Calculations on the reaction Zr(C2H5)F3* → Zr(C2H4)F3* + H* on Al-terminated D023-ZrAl3(110) with r²SCAN+rVV10//rev-vdW-DF2 (remark: this method puts whole depositions too far uphill) yield a reaction energy for separately adsorbed reactants and products of 0.08 eV.

With rev-vdW-DF2, we obtain for decomposition of surface-bound BH2OC(CH3)(CHC(CH3)(O)) to adsorbed acetylacetonate and adsorbed BH2 on rhodium (100) (acac: acetylacetonate) (remark: not checked against measurements; a lower, chelated state may have been missed) a reaction energy for separately adsorbed reactants and products of -0.45 eV.

Calculations on the reaction O-H* + O-InMe(dmp)* → (O)2In(dmp)* + CH4 (later ligand exchange; following O-H* + InMe2(dmp) → O-InMe(dmp)* + CH4; the grafted In is bonded to one O and one OH of the surface; dmp = 3-dimethylaminopropyl) on hydroxylated bixbyite In2O3(111), with 3.4 bridging OH per nm² (1.78 nm² cell) with HSE06-D3(BJ)//r²SCAN+rVV10 (remark: not checked against measurements; may be largely strain) yield an E_rxn to fully separated products of 1.83 eV, a reaction energy to the adsorbed products, before desorption of 1.56 eV and a product desorption energy of 0.27 eV.

Calculations on the etch step *Ta + *Br → TaBr(g) (the Ta is an adatom, and takes Br from the terrace) on Ta(110) with 0.8 Br per nm² on its terrace (1.23 nm² cell) with r²SCAN+rVV10 (remark: not checked against measurements; the product is barely a minimum) yield a reaction energy to the adsorbed products, before desorption of 0.42 eV.

With rev-vdW-DF2 on r²SCAN+rVV10 geometries, we obtain for the reaction Si-O + NH3 → Si-NH2 + H-O of one molecule with one Si-O bond in glassy ZrSiO4 (at one 1.67 Å bond picked for a low transition state, with the attacked Si bonded to 4 O, and the leaving O to 1 Si and 2 Zr at angles of 98° and 105° to the bond) (remark: the same calculation in r2SCAN+rVV10 missed its lab check on reaction energies; a learned potential made the glass; other bonds change too; the search is unsure in glasses with a metal) a net reaction energy E_rxn (reference: molecule in vacuum and empty glass matrix, negative values favorable) of -0.57 eV.

Calculations on the reaction Me-amd* → CH3CNCH3* + CH3N* on Al-terminated Ni2Al3(10-11) (Me-amd: N,N'-dimethylacetamidinate) with RPBE//rev-vdW-DF2 (remark: not checked against measurements) yield a reaction energy for separately adsorbed reactants and products of -0.17 eV.

Calculations on the etch step (*O)SiF3 + CF2(g) → SiF3-CF2-*O (CF2 inserting into the Si-O back bond; once the site has reacted with 2 HF) on a-SiO2 with 4.1 F atoms/nm² (at a site with one Si that starts bonded to F at 1.56, F at 1.57, F at 1.57 and O at 1.60 Å, whose 1.60 Å bond breaks, 1.45 nm² cell) with HSE06-D3(BJ)//r²SCAN+rVV10 (remark: not checked against measurements; an adsorbed atom ends beneath the surface; one patch of a glass that a learned potential made; one site of one small amorphous model; the surface is metastable, as it has a lower form) yield an energy change on forming the product from the separated reactants at the most favourable site identified of -1.03 eV.

With RPBE//r²SCAN+rVV10, we obtain for the etch step (*Si)GeCl3 + Cl(g) → *Si• + GeCl4(g) (Cl• breaking the last Ge-Si back bond, from the Ge side; once the site has reacted with 2 Cl2) on Si0.5Ge0.5(100)-(2×1) with one Cl per dimer atom (at a site where one Ge atom starts bonded to Cl at 2.17, Cl at 2.17, Cl at 2.17, Si at 2.52 Å, 1.22 nm² cell) (remark: not checked against measurements; includes the strain of a crowded layer; its electronic state is in doubt; one random arrangement of the alloy; without the halogen atom's spin-orbit coupling) a final-state energy before desorption, relative to the separated reactants of -4.65 eV.

With rev-vdW-DF2 on r²SCAN+rVV10 geometries, we obtain for the reaction Sr-O + HCl → Sr-Cl + H-O of one molecule with one Sr-O bond in glassy SrTiO3 (lowest found in a search over such bonds) (remark: the same calculation in r2SCAN+rVV10 missed its lab check on reaction energies; a learned potential made the glass; the search is unsure in glasses with a metal; the attacked bond doesn't fully break) a net reaction energy E_rxn (reference: molecule in vacuum and empty glass matrix, negative values favorable) of -1.77 eV.

Calculations on the reaction Ti(CH3)Cl3* + Si* → Ti(CH3)Cl2* + SiCl* on Si/Ti-terminated C54-TiSi2(131) (axes a < b < c) with r²SCAN+rVV10//rev-vdW-DF2 (remark: this method puts whole depositions too far uphill) yield a reaction energy for separately adsorbed reactants and products of -0.04 eV.

Calculations on the elementary step SiH3SiH2SiH2(ad) → SiH2SiH2(ad) + SiH3(ad) on HfSi(210) terminated by Si atoms (axis order b < c < a) with RPBE//rev-vdW-DF2 (remark: not checked against measurements; an adsorbate has partly split) yield a reaction energy for separately adsorbed reactants and products of -0.27 eV.

Calculations on CH2CHCC(ads) → CHCHCC(ads) + H(ads) on RuAl(110) with mixed Al/Ru termination with r²SCAN+rVV10//rev-vdW-DF2 (remark: not checked against measurements; the slab's lower magnetic state isn't used) yield a reaction energy for separately adsorbed reactants and products of -0.40 eV.

Calculations on the reaction Mo(HN(CH3)2)(N(CH3)2)2(NH2)* → Mo(N(CH3)2)2(NH2)* + HN(CH3)2* on Mo/N-terminated β-Mo2N(001) with RPBE//rev-vdW-DF2 (remark: this method puts whole depositions too far uphill) yield a reaction energy for separately adsorbed reactants and products of -0.88 eV.

With HSE06-D3(BJ)//r²SCAN+rVV10 with a ωB97M-V cluster correction, we obtain for the etch step (*Si)SiF3 + HCl(g) → *SiH + SiClF3(g) (HCl breaking the last Si-Si back bond; once the site has reacted with 2 HF) on H/Si(110) at a coverage of one H on every top-layer Si atom (1.25 nm² cell) (remark: not checked against measurements; may include the relief of strain in an etched pit) a ΔE (separated reactants → separated products) of -2.05 eV, an adsorbed product complex energy with respect to the isolated reactants of -2.34 eV and a desorption energy of the gas-phase product of 0.30 eV.

Calculations on the ligand transfer O* + SOBr2 → O-SOBr* + Br*, which hands Br to a top Zn atom (originally bonded to 3 O) on clean wurtzite ZnO(10-10) surface (1.34 nm² cell) with HSE06-D3(BJ)//r²SCAN+rVV10 (remark: not checked against measurements) yield a minimum ΔE_rxn over the sites sampled (separated reactants → product) of -3.36 eV.

With optB88-vdW//rev-vdW-DF2, we obtain for the elementary step Al(C2H5)2F* + * → Al(C2H5)F* + C2H5* on Al-terminated NiAl(100) (remark: this method puts whole depositions too far uphill) a reaction energy for separately adsorbed reactants and products of -0.59 eV.

Calculations on the reaction Mg-O + NH3 → Mg-NH2 + H-O of one molecule with one Mg-O bond in amorphous MgSiO3 (at one 1.96 Å bond picked as typical, with the attacked Mg bonded to 4 O, and the leaving O to 1 Si and 3 Mg at angles of 90°, 95° and 156° to the bond) with r²SCAN on r²SCAN+rVV10 geometries (remark: the same calculation in r2SCAN+rVV10 missed its lab check on reaction energies; a learned potential made the glass; other bonds change too; the search is unsure in glasses with a metal; the attacked bond doesn't fully break) yield a net reaction energy E_rxn (reference: molecule in vacuum and empty glass matrix, negative values favorable) of 1.63 eV.

Calculations on the reaction Al-O + H2 → Al-H + H-O of one molecule with one Al-O bond in glassy LaAlO3 (at one 1.81 Å bond picked as typical, with the attacked Al bonded to 5 O, and the leaving O to 2 Al and 1 La at angles of 114° and 125° to the bond) with PBE0-D3(BJ) on r²SCAN+rVV10 geometries (remark: the same calculation in r2SCAN+rVV10 missed its lab check on reaction energies; a learned potential made the glass; other bonds change too; the search is unsure in glasses with a metal; the attacked bond doesn't fully break) yield a net reaction energy E_rxn (reference: molecule in vacuum and empty glass matrix, negative values favorable) of 1.38 eV.

Calculations on the reaction C2H5* → H* + C2H4(g) (β-hydride elimination; the group's β H atom goes to the Ge atom that bore the alkyl) at the two atoms of one dimer (Ge-C2H5 and Ge-H) on otherwise H-covered Ge(001)-2×1 (2.56 nm² cell) with HSE06-D3(BJ)//r²SCAN+rVV10 (remark: not checked against measurements; other bonds change too) yield an E_rxn to fully separated products of 2.86 eV, a reaction energy to the adsorbed products, before desorption of 2.63 eV and a product desorption energy of 0.23 eV.

Calculations on the etch step (*C)3CH + F(g) → (*C)3C• + HF(g) (F• taking H) on diamond(111) fully terminated by H, one per top-layer C atom (0.88 nm² cell) with HSE06-D3(BJ)//r²SCAN+rVV10 with a ωB97M-V cluster correction (remark: not checked against measurements) yield a ΔE_rxn (separated reactants → separated products) of -1.41 eV, a final-state energy before desorption, relative to the separated reactants of -1.79 eV and an E_des of the gaseous product of 0.38 eV.

Calculations on the SiH3CH3* → CH3* + SiH3* step on Si-terminated tetragonal-phase MoSi2(112) at a N(CH3)2 pre-coverage of 4.0 nm⁻² (1.24 nm² cell) with RPBE//rev-vdW-DF2 (remark: not checked against measurements; an adsorbed state may be short-lived) yield a reaction energy for separately adsorbed reactants and products of 0.59 eV.

With rev-vdW-DF2, we obtain for the reaction MoH2Cp2* + H* → MoHCp2* + H2* on Mo(110) (remark: this method puts whole depositions too far uphill; an adsorbate's ring lies on the surface, and has nearly left its metal) a reaction energy for separately adsorbed reactants and products of 0.81 eV.

With RPBE//rev-vdW-DF2, we obtain for Si3H8* dissociation to SiH3SiH2* and SiH3* on the Si-terminated NbSi2(10-12) surface at a precoverage of 5.2 I nm⁻² (1.53 nm² cell) (remark: not checked against measurements; an adsorbed state may be short-lived; the layer rearranges into a higher form than its reference, and a lower one may exist) a reaction energy for separately adsorbed reactants and products of -0.78 eV.

Calculations on the reaction CH2C(C)CH* → CH2CC* + CH* on Al/Cu-terminated η2-CuAl(001) (axes b < c < a) with optB88-vdW//rev-vdW-DF2 (remark: not checked against measurements) yield a reaction energy for separately adsorbed reactants and products of -0.14 eV.